Calculations on Al4GaY2Si (Amm2) (+1.5% biaxial strain in the (001) plane, other dimensions held) with PET-OMat-S (machine-learned potential) yield a total energy per atom referenced to zero strain of 4.173 meV atom⁻¹ and an average in-plane normal stress (+ tensile, − compressive) of 2.281 GPa. With PET-OMat-S+D3(BJ) (machine-learned potential), we obtain for Ag2SiSeTe2 (Cmc21) (+0.8% biaxial strain in the (100) plane) a total energy per atom referenced to zero strain of 0.472 meV atom⁻¹ and an average in-plane normal stress (+ tensile, − compressive) of 0.343 GPa. Calculations on rutile MgF2 (-2% biaxial strain in the (001) plane) with optB88-vdW yield a total energy per atom referenced to zero strain of 5.679 meV atom⁻¹ and an average in-plane normal stress (+ tensile, − compressive) of -4.100 GPa. Calculations on FeMnYGe2 (I-4m2) (-0.75% biaxial strain in the (001) plane) with DFT (PBEsol) yield a total energy per atom referenced to zero strain of 1.162 meV atom⁻¹ and an average in-plane normal stress (+ tensile, − compressive) of -1.395 GPa. With MACE-MPA-0 (machine-learned potential), we obtain for SnZnY (P63/mmc) (+1% biaxial strain in the (0001) plane, other dimensions held) a total energy per atom referenced to zero strain of 2.070 meV atom⁻¹ and an average in-plane normal stress (+ tensile, − compressive) of 1.390 GPa. With PET-MAD-S 1.6+D3(BJ) (machine-learned potential), we obtain for ordered Mg0.25Zn0.75S0.75Te0.25 (P3m1) (+6.75% shear strain between [0001] and [1-100]) a total energy per atom referenced to zero strain of 6.256 meV atom⁻¹ and a shearing stress of 1.264 GPa. Calculations on SnSiGeO6 (P1) (+0.8% biaxial strain in the (010) plane) with r2SCAN meta-GGA yield a total energy per atom referenced to zero strain of 0.155 meV atom⁻¹ and an average in-plane normal stress (+ tensile, − compressive) of 0.432 GPa. Calculations on Pb3MgSe2Te2 (R3m) (-2% biaxial strain in the (10-10) plane) with GFN1-xTB (tight binding) yield a total energy per atom referenced to zero strain of 5.828 meV atom⁻¹ and an average in-plane normal stress (+ tensile, − compressive) of -1.775 GPa. Calculations on Pb2SeS (P4/mmm) (+1.5% shear strain between [001] and [110]) with PET-OMAD-S (machine-learned potential) yield a total energy per atom referenced to zero strain of 0.216 meV atom⁻¹ and a shearing stress of 0.170 GPa. With DFT (PBEsol), we obtain for Al2Ga3InAs2Sb4 (P1) (+1% uniaxial strain along [010]) a total energy per atom referenced to zero strain of 0.668 meV atom⁻¹ and a uniaxial normal stress (compression negative) of 0.818 GPa. With PET-MAD-S 1.6 (machine-learned potential), we obtain for In2Au (Fm-3m) (+1.5% biaxial strain in the (110) plane) a total energy per atom referenced to zero strain of 2.107 meV atom⁻¹ and an average in-plane normal stress (+ tensile, − compressive) of 0.953 GPa. Calculations on Zr2La2O7 (C2/m) (-3% biaxial strain in the (001) plane) with DFT (PBEsol) yield a total energy per atom referenced to zero strain of 16.74 meV atom⁻¹ and an average in-plane normal stress (+ tensile, − compressive) of -4.906 GPa. With HSE06 hybrid DFT, we obtain for BaSiO3 (R-3m) (+1.5% biaxial strain in the (0001) plane) (remark: doubtful: two programs disagree under PBEsol) a total energy per atom referenced to zero strain of 5.357 meV atom⁻¹. Calculations on ordered In0.2Ga0.2Al0.6Sb (Cm) (-0.8% biaxial strain in the (001) plane) with PET-OMat-S+D3(BJ) (machine-learned potential) yield a total energy per atom referenced to zero strain of 0.914 meV atom⁻¹ and an average in-plane normal stress (+ tensile, − compressive) of -0.608 GPa. Calculations on Ru4YSi6 (I-42m) (-4.5% uniaxial strain along [110]) with MACE-MPA-0 (machine-learned potential) yield a total energy per atom referenced to zero strain of 8.719 meV atom⁻¹ and a uniaxial normal stress (compression negative) of -3.559 GPa. Calculations on Ti5Mg2 (C2/m) (+2.25% uniaxial strain along [010], other dimensions held) with EAM (force field) yield a total energy per atom referenced to zero strain of 3.814 meV atom⁻¹ and a uniaxial normal stress (compression negative) of 2.806 GPa. Calculations on Ca2Al2Te5 (P-3m1) (-0.8% biaxial strain in the (0001) plane) with PET-OMAD-S+D3(BJ) (machine-learned potential) yield a total energy per atom referenced to zero strain of 0.796 meV atom⁻¹ and an average in-plane normal stress (+ tensile, − compressive) of -0.518 GPa. Calculations on ZnRuLaSr3O8 (Amm2) (+1.6% biaxial strain in the (100) plane, other dimensions held) with MACE-MPA-0+D3(BJ) (machine-learned potential) yield a total energy per atom referenced to zero strain of 5.788 meV atom⁻¹ and an average in-plane normal stress (+ tensile, − compressive) of 3.932 GPa. Calculations on Bi2Se3 (P31c) (+1% biaxial strain in the (10-10) plane) with GFN1-xTB (tight binding) yield a total energy per atom referenced to zero strain of 1.183 meV atom⁻¹ and an average in-plane normal stress (+ tensile, − compressive) of 0.720 GPa. With MACE-MPA-0 (machine-learned potential), we obtain for TaMoCo4Al2 (P4/mmm) (+1.5% biaxial strain in the (001) plane, other dimensions held) a total energy per atom referenced to zero strain of 8.421 meV atom⁻¹ and an average in-plane normal stress (+ tensile, − compressive) of 6.783 GPa. Calculations on InAu2PdCo (P3m1) (-1% uniaxial strain along [0001]) with PET-OMat-S (machine-learned potential) yield a total energy per atom referenced to zero strain of 0.713 meV atom⁻¹ and a uniaxial normal stress (compression negative) of -1.313 GPa. Calculations on FeMn2As (F-43m) (+2% biaxial strain in the (110) plane) with PET-OMat-S (machine-learned potential) yield a total energy per atom referenced to zero strain of 7.781 meV atom⁻¹ and an average in-plane normal stress (+ tensile, − compressive) of 5.067 GPa. With MACE-MPA-0 (machine-learned potential), we obtain for CoWZrSi2 (I-4m2) (+3% biaxial strain in the (001) plane) a total energy per atom referenced to zero strain of 15.15 meV atom⁻¹ and an average in-plane normal stress (+ tensile, − compressive) of 5.107 GPa. Calculations on C2H12F6N6Ti (C2/m) (+1.2% biaxial strain in the (001) plane) with r2SCAN+rVV10 yield a total energy per atom referenced to zero strain of 0.663 meV atom⁻¹ and an average in-plane normal stress (+ tensile, − compressive) of 0.924 GPa. With MACE-MPA-0+D3(BJ) (machine-learned potential), we obtain for SnAl2CdO6 (P-3m1) (-1% biaxial strain in the (0001) plane) a total energy per atom referenced to zero strain of 1.298 meV atom⁻¹ and an average in-plane normal stress (+ tensile, − compressive) of -1.920 GPa. Calculations on Cu2Ni9Fe (P4/mmm) (+1.2% uniaxial strain along [001]) with PET-OMat-S (machine-learned potential) yield a total energy per atom referenced to zero strain of 0.676 meV atom⁻¹ and a uniaxial normal stress (compression negative) of 1.661 GPa. With HSE06 hybrid DFT, we obtain for NiPdGe2 (P21/m) (-3.6% uniaxial strain along [001]) (remark: doubtful) a total energy per atom referenced to zero strain of 6.043 meV atom⁻¹. Calculations on AgC2N3 (Cmcm) (+2% uniaxial strain along [001]) with r2SCAN meta-GGA yield a total energy per atom referenced to zero strain of 0.640 meV atom⁻¹ and a uniaxial normal stress (compression negative) of 0.767 GPa. Calculations on ordered Zn0.75Hg0.25S0.75Te0.125Se0.125 (Imm2) (-0.8% biaxial strain in the (001) plane) with Stillinger-Weber (force field) yield a total energy per atom referenced to zero strain of 0.917 meV atom⁻¹ and an average in-plane normal stress (+ tensile, − compressive) of -0.820 GPa. Calculations on CrBaO4 (I41/a) (-1% uniaxial strain along [100]) with DFT (PBEsol) yield a total energy per atom referenced to zero strain of 0.185 meV atom⁻¹ and a uniaxial normal stress (compression negative) of -0.285 GPa. With MACE-MPA-0 (machine-learned potential), we obtain for ZnPd2Ca2 (Immm) (+1.8% shear strain between [010] and [100]) a total energy per atom referenced to zero strain of 0.746 meV atom⁻¹ and a shearing stress of 0.609 GPa. Calculations on NiPtCo2 (Amm2) (-1.5% biaxial strain in the (100) plane) with EAM (force field) yield a total energy per atom referenced to zero strain of 5.685 meV atom⁻¹ and an average in-plane normal stress (+ tensile, − compressive) of -5.393 GPa.